DFT results

Formula	Symmetry	System	Functional	Result
cubic CsPbBr3	Pm-3m	+1.8% shear strain between [001] and [110]	PBEsol	strain energy 0.164 meV per atom; shear stress σ_s 0.071 GPa
Mn2Hf	P6_3/mmc, No. 194	biaxially strained by -2% in the (11-20) plane	PET-MAD-S 1.6 (machine-learned potential)	strain energy 6.204 meV per atom; average in-plane normal stress (+ tensile, − compressive) -3.690 GPa
infinite-layer CoCaO2	P4/mmm, No. 123	[100] axis strained uniaxially by -1.6%	rigid-ion Morse (force field)	strain energy 1.933 meV per atom; uniaxial normal stress (compression negative) -3.243 GPa
ordered Sn0.125Si0.875	Pm, No. 6	biaxially strained by -0.5% in the (001) plane	PET-MAD-S 1.6 (machine-learned potential)	strain energy 0.453 meV per atom; average in-plane normal stress (+ tensile, − compressive) -0.674 GPa
Ni3Pt3Fe2	Cmmm, No. 65	[010] axis strained uniaxially by -3%	EAM (force field)	strain energy 2.658 meV per atom; uniaxial normal stress (compression negative) -2.145 GPa
ordered Hf0.25Zr0.25Ti0.5O2	C222, No. 21	uniaxial strain ∥ [010]: +3%, transverse dimensions constant	PET-MAD-S 1.6 (machine-learned potential)	strain energy 7.342 meV per atom; uniaxial normal stress (compression negative) 6.124 GPa
cristobalite-type boron orthophosphate	I-4, No. 82	biaxially strained by -2% in the (001) plane	PBE+D3(BJ)	strain energy 2.319 meV per atom; average in-plane normal stress (+ tensile, − compressive) -1.725 GPa
LuScO3	R3m	+3% uniaxial strain along [0001], other dimensions held	rev-vdW-DF2	strain energy 8.406 meV per atom; uniaxial normal stress (compression negative) 6.487 GPa